compound & space group & case & theory & remark & result \\
\hline
β-Si3N4 & P63/m & C on Si's site next to Ti on Si's site, charge 0, Cs symmetry, local vibrational mode: the 2nd highest of 2, mostly of atoms other than the defect's C, in a phonon gap & r²SCAN & its lab check passed, but had no case like this; may lie within the host's longitudinal optical band & mode frequency (harmonic) 758 cm⁻¹ \\
(101)-oriented alpha-cristobalite SiO₂ with 4.9 surface NH₂ sites per nm² & - & band of the antisymmetric Hf-Cl stretch of Cl bonded to Hf (one mode per cell) at the reacting site after the step N-H* + HfCl4 → N-HfCl3* + HCl, 1.6 nm² cell & HSE06-D3(BJ) & such values missed their lab check in r2SCAN+rVV10; one of several forms of this termination; the product may have lower forms; less sure, as it couples to atoms that were held & harmonic normal-mode frequency 315 cm⁻¹ \\
clean Si0.25Ge0.75(001)-2×1 & - & band of the Si-Si stretch of SiH bonded to two Cl and Si (mixed with the motion of the slab's own bonds; symmetric Si-Cl stretch of Cl bonded to Si; one mode per cell) at the reacting site after the step SiH2Cl2(g) → SiHCl2* + H* (at the two atoms of one dimer (bare Si and bare Si)), 2.5 nm² cell & r2SCAN+rVV10 & the product may have lower forms & harmonic normal-mode frequency 448 cm⁻¹ \\
gaseous CHBr⁺ & - & doublet, cation of: bromomethylene & ωB97X-D3(BJ) & - & harmonic vibrational frequency of mode 1 of 3 (ascending order) 835 cm⁻¹; harmonic vibrational frequency of mode 2 of 3 (ascending order) 985 cm⁻¹; harmonic vibrational frequency of mode 3 of 3 (ascending order) 3135 cm⁻¹ \\
monoclinic HfO₂ & P2₁/c, #14 & defect pair of a substitutional carbon impurity at the oxygen site and a substitutional strontium impurity at the hafnium site, charge +2, at a 3-fold site of O, C1 symmetry, local vibrational mode: the 3rd highest of 3, mostly of atoms other than the defect's C & r²SCAN & its lab check passed, but had no case like this; may lie within the host's longitudinal optical band & mode frequency (harmonic) 855 cm⁻¹; harmonic wavenumber ν̃ with the defect's carbon-12 atom replaced by carbon-13 851 cm⁻¹ \\
(2×1)-reconstructed Si(001) with all other surface sites left bare & - & band of the Si-H stretch of SiH bonded to three Si (one mode per cell) at the reacting site before the step H* + H* → H2(g) (at neighbouring atoms of two dimers in one row (Si-H and Ge-H)), 2.4 nm² cell & rev-vdW-DF2 & - & harmonic normal-mode frequency 2084 cm⁻¹ \\
bare AlN(10-10) & - & band of the antisymmetric deformation of CH3 bonded to Si (mixed with the antisymmetric deformation of CH3 bonded to Al and Si; 4 modes per cell) at the reacting site after the step SiMe3(NMe2) → SiMe3* + NMe2*, 0.9 nm² cell & GGA-PBEsol & the product may have lower forms & intensity-weighted band center in the harmonic approximation 1371 cm⁻¹ \\
alpha-Al₂O₃ & R-3c, #167 & defect pair of a substitutional nitrogen impurity at the oxygen site and interstitial hydrogen, charge 0, C1 symmetry, local vibrational mode: the highest of 3, mainly a stretch of N-H & PBEsol at r2SCAN's lattice & - & mode frequency (harmonic) 3220 cm⁻¹ \\
Ge(100)-(2×1)-H phase with all dimers doubly occupied as H–Ge–Ge–H & - & band of the Ge-H stretch of GeH bonded to three Ge (one mode per cell) at the reacting site before the step Ge-H* + SiMe3(NMe2) → Ge-NMe2* + SiHMe3, 1.3 nm² cell & rev-vdW-DF2 & - & harmonic normal-mode frequency 1965 cm⁻¹ \\
gaseous MgF2⁻ & - & doublet, anion of: magnesium difluoride & ωB97X-D3(BJ) & - & harmonic vibrational frequency of mode 1 of 3 (ascending order) 178 cm⁻¹; harmonic vibrational frequency of mode 2 of 3 (ascending order) 520 cm⁻¹; harmonic vibrational frequency of mode 3 of 3 (ascending order) 654 cm⁻¹ \\
rhombohedral LaAlO3 & R-3c & interstitial H, charge +1, C1 symmetry, local vibrational mode: the 2nd highest of 3, a bend or wag of H across its bond to O & r²SCAN & - & mode frequency (harmonic) 1153 cm⁻¹; harmonic LVM frequency ω after D-for-H substitution at the defect 827 cm⁻¹ \\
gaseous LaF2 & - & name: lanthanum difluoride & ωB97X-D3(BJ) & - & harmonic vibrational frequency of mode 1 of 3 (ascending order) 114 cm⁻¹; harmonic vibrational frequency of mode 2 of 3 (ascending order) 531 cm⁻¹; harmonic vibrational frequency of mode 3 of 3 (ascending order) 544 cm⁻¹ \\
monoclinic ZrO₂ & P2₁/c, #14 & defect pair of a substitutional carbon impurity at the oxygen site and interstitial hydrogen, charge +1, at a 3-fold site of O, C1 symmetry, local vibrational mode: the highest of 3, mainly a stretch of C-H & PBEsol at r2SCAN's lattice & - & mode frequency (harmonic) 2961 cm⁻¹ \\
InP & - & defect pair of a phosphorus antisite on the indium site and a substitutional silicon impurity at the indium site, charge +1, Cs symmetry, local vibrational mode: the highest of 10 found about its light atoms, mainly a stretch of P-Si & r²SCAN & the defect has a further local mode, which wasn't calculated; further local modes may be missing & mode frequency (harmonic) 478 cm⁻¹; harmonic mode frequency ω (64-site supercell, Brillouin zone sampled at one point) 473 cm⁻¹; harmonic vibrational frequency with silicon-30 substituted for the defect's silicon-28 atom 469 cm⁻¹ \\
adsorbate-free Mo(110) & - & band of the wag of CH2 bonded to C and S (mixed with the rock of CH3 bonded to C; one mode per cell) at the reacting site after the step EtSH → SEt* + H* (EtSH dissociates at a bond to H), 1.1 nm² cell & rev-vdW-DF2 & such values missed their lab check in r2SCAN+rVV10; the product may have lower forms & harmonic normal-mode frequency 1198 cm⁻¹ \\
gaseous TaH3 & - & name: tantalum trihydride & ωB97X-D3(BJ) & - & harmonic vibrational frequency of mode 1 of 6 (ascending order) 144 cm⁻¹; harmonic vibrational frequency of mode 2 of 6 (ascending order) 671 cm⁻¹; harmonic vibrational frequency of mode 3 of 6 (ascending order) 714 cm⁻¹; harmonic vibrational frequency of mode 4 of 6 (ascending order) 1790 cm⁻¹; harmonic vibrational frequency of mode 5 of 6 (ascending order) 1806 cm⁻¹; harmonic vibrational frequency of mode 6 of 6 (ascending order) 1850 cm⁻¹ \\